DFT results

- the reaction SiClF2* → SiF2* + Cl* on Co/Si-terminated CoSi2(110): harmonic transition-state theory on r2SCAN+rVV10//rev-vdW-DF2 (remark: the same calculation in rev-vdW-DF2 missed its lab check on barriers; the saddle has no imaginary mode on a rigid slab) base-10 logarithm of the forward reaction rate constant in s⁻¹ at 200 °C 12.0, base-10 logarithm of the forward reaction rate constant in s⁻¹ at 300 °C 12.1, base-10 logarithm of the forward reaction rate constant in s⁻¹ at 400 °C 12.2, base-10 logarithm of the per-site reverse rate constant in s⁻¹ at 300 °C and unit coverages 11.6
- monoclinic HfO₂ (P2₁/c), N_O-N_O, charge -1, spin 1/2, on the O site with 4 Hf at a mean 2.20 Å and the O site with 4 Hf at a mean 2.20 Å, about Ci symmetry, nucleus: O with 3 Hf at 2.04 to 2.12 Å, 4.29 Å from the atom with the most spin, mean of 2 alike: r2SCAN on HSE06 geometries (remark: this charge is never the stable one; in a test radical the isotropic part was over 25% off the all-electron value) isotropic hyperfine interaction with the oxygen-17 nucleus -2.34 MHz, anisotropic ¹⁷O hyperfine coupling constant b (A∥ = a + 2b) -0.91 MHz
- CCHCHCCCHCC adsorbed on the Ir(211) surface: rev-vdW-DF2 shortest C–Ir bond length between adsorbate and surface 1.92 angstrom, longest carbon-carbon bond length in the adsorbate 1.49 angstrom
- CHCCHC* dissociation to CCHCC* + H* at the (0001) surface of cobalt: RPBE//rev-vdW-DF2 (remark: not checked against measurements) ΔE of reaction with adsorbates at infinite separation 0.41 eV
- Sr–Hf pair (neutral atoms, isolated), lowest electronic state found, relative to the separate atoms: scalar-relativistic r2SCAN (remark: not checked against measurements; lacks spin-orbit coupling, which matters here) interaction energy at a separation of 1.8 Å 8.689 eV, interaction energy at a separation of 2 Å 3.829 eV, interaction energy at a separation of 2.2 Å 1.567 eV, interaction energy at a separation of 2.4 Å 0.508 eV, interaction energy at a separation of 2.6 Å -0.067 eV, interaction energy at a separation of 2.8 Å -0.412 eV
- sinoite (Si₂N₂O), Cu_Si, charge +1, spin 2, about C1 symmetry, nucleus: Si with 1 O at 1.61 Å and 3 N at 1.71 to 1.74 Å, 3.15 Å from the atom with the most spin, mean of 2 alike: HSE06 hybrid DFT (remark: the isotropic part lacks core polarization) ²⁹Si a_iso 7.59 MHz, anisotropic HF interaction constant b for ²⁹Si (defined by A∥ = a + 2b) -0.25 MHz
- the third transition state in the aqueous cleavage of the Si-O bond of Si(OSiH3)F2-OSiH3 (a cluster model of SiO2) by H2F3⁻, 3 further explicit waters, etchant at 1 mol/L, associative path; at this point: H transfer: ωB97M-V/SMD//B3LYP-D4 Wiberg bond order (WBO) of the silicon–oxygen bond to the leaving group 0.44, q_IAO(central Si) 1.95 e, IAO charge on the leaving O -0.92 e
- Al(CH₃)Cl* → AlCl* + CH₃* on Mo(111): rev-vdW-DF2 (remark: this method missed its lab check) activation energy from the adsorbed reactant 0.44 eV
- chlorine-terminated Ge(001)-2×1 surface, neutral Ga atom on Ge's site, 1.28 nm² cell: r2SCAN+rVV10 average Ga–host bond length in the topmost atomic layer 2.50 angstrom, bond length averaged over all bonds from a second-atomic-layer Ga atom to the host lattice 2.45 angstrom, mean length of the Ga atom's bonds to the host (in the third atomic layer (between the dimer rows)) 2.45 Å, mean length of the Ga atom's bonds to the host (in the third atomic layer (under a dimer row)) 2.43 Å, mean length of the Ga atom's bonds to the host (in the fourth atomic layer (between the dimer rows)) 2.45 Å, mean length of the Ga atom's bonds to the host (in the fourth atomic layer (under a dimer row)) 2.42 Å
- gaseous CrOCl2, name: dichlorooxochromium: ωB97M-V without VV10//ωB97X-D3(BJ) (remark: not checked against measurements) orientationally averaged static electronic polarizability 9.45 Å3
- CF3COOH adsorbed on bare RuO2(110), coverage 0.85 per nm², intact: r2SCAN+rVV10 (remark: the slab's magnetism is unchecked; the slab's magnetism is probably much exaggerated; at best metastable, as a reacted form is lower in r2SCAN+rVV10) energy cost of deforming the surface to its adsorbed geometry 0.11 eV, ΔE_def of the adsorbate 0.11 eV, interaction energy (E_int) of the distorted fragments, adsorbate and surface -1.66 eV, nonlocal correlation contribution to the adsorption energy (dispersion) -0.33 eV
- fcc Rh Σ11 (113)[11̄0] symmetric tilt GB with O at the boundary, interstitial, 2.78 solute atoms per nm²: PBEsol + Landauer transport (remark: the same calculation in r2SCAN missed its lab check on pure metals' clean boundaries) increase in resistance-area product over the clean boundary 0.094 fΩ m², resistance-area product 0.296 fΩ m², mean probability of electron backscattering at the interface 40.9 %, Landauer conductance per unit area 1.384 ×10¹⁵ S/m²
- O vacancy near the interface of the (001) face of monoclinic HfO₂ on amorphous SiO₂, 0.6 Å into the amorphous SiO2 from interface 2, at a site bonded to 1 Hf + 1 Si: HSE06 hybrid DFT (remark: one site in one model; a metastable level; this method missed its lab check) defect level (+1/0) measured from the valence band edge of monoclinic HfO₂ 3.10 eV, energy of the monoclinic HfO₂ CBM above the (+1/0) defect transition level 2.58 eV, (+1/0) charge transition level above the a-SiO₂ VBM 3.71 eV, EC − Et (+1/0, a-SiO₂) 3.76 eV
- aqueous cleavage of the Si-As bond of SiH2(OH)-AsH2 (a cluster model of arsenic-doped silicon) by OH⁻, 3 further explicit waters, etchant at 1 mol/L, associative path: ωB97M-V/SMD//B3LYP-D4 (remark: this method missed its lab check; in ωB97M-V/SMD it lies below a neighboring minimum, so is no barrier from that side) free energy of the second transition state (Si–As bond breaking) relative to the isolated reactants at 25 °C -3.4 kJ/mol
- near-interface Si_Zn plus H in an a-Al₂O₃/a-InGaZn₄O₇ stack, 2.6 Å into the amorphous InGaZn4O7 from interface 1: HSE06 hybrid DFT (remark: one site in one model) net spin magnetic moment in charge state +2 1 Bohr magnetons, largest atomic Hirshfeld spin population, on In, charge state +2 0.30 Bohr magnetons
- P42/nmc tetragonal HfO₂:(Ta,N), Ta on 3.12% of cation sites, N on 1.56% of anion sites, stress-free, one quasi-random Hf31TaO63N cell: r2SCAN+rVV10 (remark: the tetragonal cell is distorted, and is tetragonal only on average) average volume per cation 33.25 Å3
- HCHO adsorbed on the Ru(101̄5) surface: detailed balance with unit sticking on optB88-vdW//rev-vdW-DF2 (remark: the same calculation in rev-vdW-DF2 missed its lab check on binding energies) base-10 logarithm of the desorption rate constant in s⁻¹ at 200 °C -1.7, base-10 logarithm of the desorption rate constant in s⁻¹ at 300 °C 1.4, base-10 logarithm of the desorption rate constant in s⁻¹ at 400 °C 3.6
- w-AlN:Er with Er at 4.17% of cation sites, stress-free, one quasi-random Al46Er2N48 cell, single domain: DFT-LDA (remark: the same calculation in r2SCAN+rVV10 missed its lab check) piezoelectric charge constant d33 7.0 pm/V, piezoelectric charge constant d31 -2.9 pm/V, piezoelectric charge constant d15 -3.5 pm/V, effective piezoelectric coefficient d33,f of a clamped film along c 5.00 pm/V
- gas-phase dissociation SnH2Et2 → SnHEt2 + H: PBE0-D3(BJ)//ωB97X-D3(BJ) (remark: not checked against measurements) ΔE_diss(0 K) 3.09 eV
- Be–Mo pair (neutral atoms, isolated), lowest electronic state found, relative to the separate atoms: scalar-relativistic MP2 (remark: not checked against measurements) interaction energy at a separation of 0.1 Å 11417.3 eV, interaction energy at a separation of 0.125 Å 7863.7 eV, interaction energy at a separation of 0.15 Å 5682.6 eV, interaction energy at a separation of 0.2 Å 3318.6 eV, interaction energy at a separation of 0.25 Å 2157.3 eV, interaction energy at a separation of 0.3 Å 1472.2 eV
- clean W(110), reaction Mo(CO)6 → Mo(CO)5* + CO* at a full inhibitor layer of N,N-dimethylaniline (bound by PhNMe2 → C8H10N* + ½ H2; 2.0 per nm²), less one molecule per cell,, 1.48 nm² cell, gas at 10 Pa: transition-state theory on rev-vdW-DF2//r2SCAN+rVV10 (remark: not checked against measurements; from a constrained structure, not a true saddle; other bonds change too; with estimated vibrations) log10(k/s⁻¹) from the adsorbed state at 250 °C 12.5
- gas-phase electron-impact dissociative ionization CrO₂(OH) + e⁻ → O⁺ + CrO(OH) + 2e⁻: B2GP-PLYP-D3(BJ)//ωB97X-D3(BJ) (remark: not checked against measurements; the double hybrid and the other functionals disagree; spin-contaminated) thermochemical threshold at 0 K 17.37 eV
- gas-phase dissociation Ga(O)Me⁺ → GaMe + O⁺: ωB97M-V//ωB97X-D3(BJ) (remark: not checked against measurements) 0 K dissociation energy 8.87 eV
- amorphous multicomponent oxide with In, Ga and Zn cations in a mole ratio of 10:1:1, O atom (bonded to 3 In and 1 Zn; 3.79 Å from the defect) at interstitial H (charge -1; as a hydroxyl; nearest metals Ga at 2.4 Å, In at 2.4 Å, Zn at 2.6 Å, In at 2.8 Å and In at 3.1 Å): r2SCAN meta-GGA (remark: not checked against measurements; a learned potential made the glass; metals trap two of the electrons, and in HSE06 such forms are almost never as stable as charge +1; includes a lasting rearrangement of the glass; without the cell's charged background, about 0.2 eV higher per unit of positive charge; with the core hole its sign may differ) initial-state O 1s core-level binding energy shift relative to the O average in the defect-free film 0.39 eV, initial-state O 1s core-level binding energy shift relative to the same atom in the defect-free structure 0.23 eV
- aqueous Si-O scission with HF as the etching species (Si(OSiH₃)₂Cl-OSiH₃ cluster for SiO₂), 3 further explicit waters, etchant at 1 mol/L, associative path: LC-ωPBE-D3(BJ)/SMD//B3LYP-D4 (remark: this method missed its lab check) complexation free energy at 25 °C (reactant complex minus separated reactants) 33.0 kJ/mol, Gibbs free energy of the first transition state (Si-F bond formation and 2 H transfers) relative to the separated reactants at 25 °C 56.6 kJ/mol, relative free energy ΔG of the adduct IM1 at 25 °C (separated reactants taken as zero) 37.3 kJ/mol, ΔG of TS2 vs. separated reactants (H transfer, 25 °C) 46.8 kJ/mol, free energy of the third transition state (Si-O bond breaking) with respect to the isolated reactants at 25 °C 56.5 kJ/mol, free energy of the product complex with respect to the isolated reactants at 25 °C 40.9 kJ/mol
- H interstitial near the nitrided SiO₂/4H-SiC interface on the polar (0001) and (000-1) faces, 1.1 Å into the amorphous SiO2 from interface 1, the Si face, (0001), of 4H-SiC against nitrided SiO2, bonded to 1 C at charge +2, bonded to 1 Si at charge -1: HISS (remark: one site in one model; shallow levels aren't counted; includes a wider rearrangement of the stack) stable charge state q at EF = EV (4H-SiC) 2 e, lowest-formation-energy charge state at the 4H-SiC conduction band minimum -1 e
- one Cu atom on free-standing monolayer 1H-MoS2 with O in place of one S of the upper face: rev-vdW-DF2 on r2SCAN+rVV10 geometries (remark: not checked against measurements) top-to-bottom penetration barrier (Eb) from the as-landed adsorbed state 4.41 eV, penetration barrier from below, relative to the landing site 4.47 eV
- Sb_Al in Al₃Ti(110) (Al termination, depth 4.0 Å): BEEF-vdW on rescaled rev-vdW-DF2 geometries (remark: the same calculation in rev-vdW-DF2 missed its lab check on pure metals) substitution energy of Sb for Al (Sb referenced to gas-phase SbH₃ minus 3/2 H₂, Al to solid Al) -0.67 eV
- gaseous SiMe2(NH2), name: amidodimethylsilicon: ωB97M-V//ωB97X-D3(BJ) energy change on structural relaxation of the cation after vertical ionization -1.18 eV, anion relaxation energy (E_relaxed − E_neutral geometry) -0.62 eV
- N vacancy near the interface of SiO₂ on the polar faces of GaN, 5.9 Å into the GaN from interface 2, the N face, (000-1), of GaN against SiO2, at a site bonded to 4 Ga: HSE06 hybrid DFT (remark: one site in one model; this method missed its lab check) ε(+1/0) − E_VBM, GaN 3.03 eV, depth of the (+1/0) level below the GaN conduction band minimum 0.18 eV, (+1/0) charge transition level above the a-SiO₂ VBM 4.11 eV, EC − Et (+1/0, a-SiO₂) 3.36 eV, ε(0/-1) − E_VBM, GaN 3.11 eV, depth of the (0/-1) level below the GaN conduction band minimum 0.11 eV
- P42/nmc tetragonal Hf₀.₅Zr₀.₅O₂, Ba on 6.25% of cation sites, compensating O vacancies on 3.12% of O sites, clamped to the polar phase's (001) plane at -2% biaxial strain, in its own lowest orientation, one quasi-random Hf15Zr15Ba2O62 cell: DFT (PBEsol) (remark: not checked against measurements; the tetragonal cell is distorted, and is tetragonal only on average) shortest cell edge in the pseudocubic setting 4.932 angstrom, intermediate pseudo-cubic cell parameter 5.180 angstrom, longest pseudocubic lattice constant 5.239 angstrom
- zinc-blende SiGe, Ga_Si-V_Si, an ordered alloy, net spin 1 μB at charge -2 and 0 μB at charge -3: HSE06 hybrid DFT (remark: the same atoms are lower as another defect; the pair isn't bound at some charges) mass-weighted atomic displacement between the relaxed -2 and -3 charge states 2.42 amu^½ Å, maximum atomic displacement between charge states -2 and -3 0.13 angstrom